Calculated properties

When a surface Mo atom (bonded to H, O and 10 Mo, and to N of the adsorbate; 1.1 Å below the adsorbate-free surface's top heavy atom) beside the adsorbed product of the step NH3 → NH2* + H* (NH3 dissociates at a bond to H) on Mo(110) slab with a p(2×1) array of O adatoms in threefold-coordinated hollows (½ monolayer) (adsorbed at a surface density of 0.89 × 10¹⁴ per cm²) is calculated with RPBE ΔSCF on r²SCAN+rVV10 geometries (remark: the product may have lower forms), the Mo 3d5/2 core-electron binding energy (CEBE) from E_F on a scale anchored to one measured line is 228.17 eV and the Mo 3d5/2 chemical shift referenced to the substrate's own Mo 3d5/2 line is 0.28 eV.